Simulation summary

formula	symmetry	system	theory	remark	result
Σ83 (119)[1-10] symmetric tilt grain boundary in rock-salt TiN	-	-	r2SCAN meta-GGA	-	shortest N–N interatomic distance 2.82 Å; min. N-Ti interatomic distance, d_min 1.86 Å; shortest Ti–Ti interatomic distance 2.84 Å
clean C54-TiSi2(001) surface	-	reaction Ru(tmm)(CO)3 → Ru(tmm)(CO)2* + CO* (Ru(tmm)(CO)3 = tricarbonyl(trimethylenemethane)ruthenium) at a full inhibitor layer of trimethoxy(propyl)silane (bound by Si(nPr)(OMe)3 → SiC5H13O2* + CH3O*; 1.3 per nm²), cell footprint 1.57 nm²	r2SCAN+rVV10	the inhibitors move aside, over an unknown barrier; the slab has a lower form	TS bond length of the reacting Ru–C pair 3.88 Å; TS bond length of the reacting Ru–Ti pair 2.94 Å; TS bond length of the reacting C–Si pair 2.76 Å
process MoO2HCl(g) + e⁻ → Mo(O)HCl(g) + O⁺(g) + 2e⁻	-	-	PBE0-D3(BJ)//ωB97X-D3(BJ)	not checked against measurements	reaction threshold energy from thermochemistry at 0 K 19.90 eV
SiI3OC(CH3)(CHC(CH3)(O))* → acac* + SiI3* on the Si-terminated NiSi2(111) surface	-	acac: acetylacetonate	harmonic transition-state theory on r2SCAN+rVV10//rev-vdW-DF2	the same calculation in rev-vdW-DF2 missed its lab check on barriers; a lower, chelated state may have been missed; only an estimate, as no saddle converged	log10(k_f/s⁻¹) at 200 °C 5.3; log10(k_f/s⁻¹) at 300 °C 6.8; log10(k_f/s⁻¹) at 400 °C 7.8
Co/Si-terminated CoSi2(110) with one outermost Co atom replaced by C	-	-	rev-vdW-DF2	-	C height above the topmost atoms of the clean surface -0.43 Å; off-centre displacement of the carbon atom 0.64 Å; distance from the carbon atom to its nearest silicon neighbor 1.94 Å; Bader effective charge of C -2.33 e; maximum displacement of the host atoms 0.53 Å
the gas-phase reaction SiH2Me2 + H2O → SiH2Me(OH) + CH4	-	-	CCSD(T)//PBE0-D3(BJ)	-	reaction enthalpy ΔH_r at T = 298 K -95.3 kJ mol⁻¹
alpha-quartz SiO2	P3221	F on O's site next to Mg on Si's site, charge 0, spin 1/2, about C1 symmetry, nucleus: Mg with 3 O at 1.82 to 1.99 Å and 1 F at 1.95 Å, part of the defect, 1.99 Å from the atom with the most spin	HSE06 hybrid DFT	HSE06, which gave the structure, may spread the hole too far	²⁵Mg NQCC -24.3 MHz; EFG asymmetry parameter η 0.51; site spin magnetisation (Voronoi-cell integration) -0.005 electrons; s-projected spin magnetization within the atom's PAW sphere -0.001 electrons; p-orbital spin population in the atom's PAW sphere -0.002 electrons; d-orbital spin population in the atom's PAW sphere -0.001 electrons
clean molybdenum (110) surface	-	reaction ZnEt2 → ZnEt* + Et* (dissociative adsorption), cell cross-section 1.12 nm² parallel to the surface	RPBE//r2SCAN+rVV10	not checked against measurements	reactant adsorption energy (negative if bound) -0.35 eV; product energy referenced to the separated reactants -1.09 eV; energy of the product at the best site found, relative to the separated reactants -1.23 eV
the gas-phase reaction ZrCp(OMe)3 → ZrCp(OMe)2 + OMe	-	-	a collision-limit estimate on r2SCAN-D4//PBE0-D3(BJ)	not checked against measurements	log10 of the upper limit to the high-pressure-limit rate constant (s⁻¹) at 200 °C -27.1; log10 of the upper limit to the high-pressure-limit rate constant (s⁻¹) at 300 °C -18.9; log10 of the upper limit to the high-pressure-limit rate constant (s⁻¹) at 400 °C -13.2
OAc⁻ formation via Co atom loss upon electron attachment to gas-phase Co(OAc)	-	-	r2SCAN-D4//ωB97X-D3(BJ)	not checked against measurements	reaction threshold energy from thermochemistry at 0 K 0.66 eV
Ge2O≡Si• center near the interface of HfO2/SiO2 with Si0.75Ge0.25(001) coherently strained to Si	-	0.4 Å into the Si0.75Ge0.25 from interface 4, the lower (001) face of Si0.75Ge0.25 against SiO2, total charge 0, reaction: Si-H + H′2 → Si-H′ + HH′	HSE06 hybrid DFT	one path at one site in one model; the reactants have a lower arrangement; this method missed its lab check	E_IS − [E(neutral passivated site) + E(H2, gas)] 0.52 eV
wurtzite ZnO alloyed with Mg at 25% of the cation sites	-	unstressed, disorder represented by a single Zn36Mg12O48 quasirandom cell	HSE06 on r2SCAN+rVV10 geometries	this method missed its lab check	calculated bandgap (counting any defect levels) 3.15 eV
rearranged surface-fluorinated m-ZrO2(-111) slab bearing F, with a further 2 F substituted for each of 4.5 O atoms per nm²	-	simulation cell with a 1.33 nm² cross-section parallel to the surface	r2SCAN+rVV10	a rebuilt layer, which a real surface needn't reach	no. of broken back bonds (whole cell) 10
Ga–O bond-breaking reaction in the etching of Ga2O3 by aqueous HF2⁻ with NH4⁺, modeled by the Ga(OH)2(H2O)-OGa(OH)2(H2O) cluster	-	extra explicit H2O: 3, etchant: 1 mol/L, preassociated, pathway: metal binds incoming ligand first	ωB97M-V/SMD//B3LYP-D4	this method missed its lab check; includes the metal's uptake of water; the metal may hold too few waters; forms with a further bridge, which can be much lower, were left out	G_rel of the reactant complex (RC) at 25 °C, with the infinitely separated reactants set to zero -8.1 kJ mol⁻¹; first transition-state free energy referenced to the reactants at infinite separation (gallium–fluorine bond formation, 25 °C) 13.4 kJ mol⁻¹; Gibbs energy change at 25 °C from the separated reactants to the first intermediate (bond uncleaved, metal bearing a new group other than water) -15.5 kJ mol⁻¹; Gibbs free energy of TS2 (Ga–F bond formation) relative to the separated reactants at 25 °C 1.1 kJ mol⁻¹; Gibbs free energy of the second intermediate (bond intact, new non-water ligand on the metal) relative to the separated reactants at 25 °C -45.6 kJ mol⁻¹; Gibbs energy ΔG of the Ga–O bond-breaking transition state TS3 at 25 °C referenced to infinitely separated reactants -14.2 kJ mol⁻¹
amorphous In-Ga-Zn oxide (In:Ga:Zn = 5:1:3)	-	Zn atom (bonded to 4 O; 2.31 Å from the defect) at an O vacancy holding two H (charge +2; as one H on metal and a hydroxyl; the missing O was bonded to 2 In and 1 Zn; nearest metals In at 2.0 Å, In at 2.1 Å, Zn at 2.3 Å, In at 3.2 Å and Zn at 3.3 Å)	r2SCAN meta-GGA	such values missed their lab check; a learned potential made the glass	zinc-67 quadrupolar coupling C_Q 20.5 MHz; EFG asymmetry parameter η 0.30
atomic Mo adsorbed on Si-terminated Mo3Si(110)	-	-	RPBE//rev-vdW-DF2	the same calculation in rev-vdW-DF2 missed its lab check	formation energy with respect to Mo(s) 1.09 eV